First-principles data

Within r2SCAN meta-GGA, SnGeSi [No. 12] ((100)-plane biaxial strain: -2.4%) is found to have a volume of 24.6 Å³ per atom. ordered Sn0.875Ge0.125 [No. 8] (P = 4 GPa) was studied in DFT (PBEsol) (remark: without LO-TO splitting), where its highest zone-center phonon frequency equals 230 cm⁻¹. Within r2SCAN meta-GGA, the magnesium hafnium oxide Mg2HfO4 [No. 12] (-2.25% (100) biaxial strain, out-of-plane dimension fixed) is found to have a theoretical band gap of 4.60 eV. Within vdW-DF2, the lutetium silicide LuSi [No. 63] is found to have a lowest optical phonon at the zone centre (negative if imaginary) of 93.35 cm⁻¹. Within r2SCAN meta-GGA, intermetallic MgLaPd2Ga [No. 119] is found to have a resistivity times mean free path, ρλ (along c) of 19.23 10⁻¹⁶ Ω m². Within DFT (PBEsol), the zirconium nickel phosphide ZrNi2P2 [No. 139] ((100)-plane biaxial strain: +0.5%) is found to have a density of states within about 0.2 eV of the Fermi level of 0.393 states/eV per atom, an energy relative to the unstrained cell of 0.745 meV/atom and a mean in-plane stress, positive in tension of 1.699 GPa. the actinium potassium selenide AcKSe2 [No. 166] was studied in RS-DDH, where its theoretical band gap equals 3.85 eV. Within MACE-MPA-0 (machine-learned potential), Ta2Mo3C2N3 [P-6m2] is found to have a shear modulus (Hill average) of 130.1 GPa, a Young's modulus (Hill average) of 350.4 GPa, an elastic constant C11 of 566.4 GPa, an elastic constant C12 of 273.7 GPa, an elastic constant C13 of 264.7 GPa and an elastic constant C33 of 712.0 GPa. Within PET-OMat-S (machine-learned potential), Cd2Ni3Si [R-3m] is found to have a volume of 13.9 Å³ per atom. ordered Ge0.8Sn0.2S0.2Se0.8 [No. 160] was studied in r2SCAN meta-GGA (remark: doubtful: it relaxed to a cell whose proportions differ from the given one's by over 8%), where its lowest optical phonon at the zone centre (negative if imaginary) equals 34.78 cm⁻¹. intermetallic La2ZnAl3 [No. 166] was studied in SCAN+rVV10, where its density of states within about 0.2 eV of the Fermi level equals 0.467 states/eV per atom. ordered Mg0.6Hg0.4Se [No. 119] was studied in PBEsol+D3, where its volume equals 26.8 Å³ per atom. Within r2SCAN meta-GGA, InAl4N5 [Imm2] (-3% biaxial strain in the (001) plane) (remark: without LO-TO splitting) is found to have a highest zone-center phonon frequency of 827 cm⁻¹. the strontium thorium lithium sulfide Sr2ThLi2S5 [No. 12] was studied in SG4 (remark: without LO-TO splitting), where its highest zone-center phonon frequency equals 411 cm⁻¹. Within DFT-LDA, intermetallic Rh2ZnGa [No. 123] is found to have a density of states within about 0.2 eV of the Fermi level of 0.267 states/eV per atom and a mean Fermi velocity of 7.311 10⁵ m/s. AgSbO2 [No. 15] was studied in r2SCAN+D4, where its hole mass (harmonic mean over directions) equals 1.269 m_e. the lanthanum yttrium oxide La5YO9 [No. 157] was studied in r2SCAN meta-GGA, where its theoretical smallest direct gap equals 4.373 eV. Within optB88-vdW, Ag2HgSnS4 [I-42m] (+1% uniaxial strain along [001]) is found to have a volume of 25.9 Å³ per atom. Within HSE06 hybrid DFT, intermetallic ZrNbMo4 [No. 164] is found to have a volume of 16.6 Å³ per atom. AlB3P4 [No. 8] (+1.6% (010) biaxial strain, out-of-plane dimension fixed) was studied in WC, where its theoretical band gap equals 0.35 eV. cinnabar-type HgSe ((11-20)-plane biaxial strain: +1.5%) was studied in rVV10, where its energy relative to the unstrained cell equals 1.948 meV/atom and its mean in-plane stress, positive in tension equals 0.734 GPa. ordered PbMgSe0.5S0.5Te [No. 6] was studied in HSE06 hybrid DFT, where its formation energy equals -0.83 eV per atom. Within DFT (PBEsol), Au4GeBi2S [No. 121] (in the In4GeBi2S lattice) is found to have a lowest optical phonon at the zone centre (negative if imaginary) of 20.90 cm⁻¹. Within r2SCAN meta-GGA, VO3 [P6322] is found to have a theoretical band gap of 0.00 eV.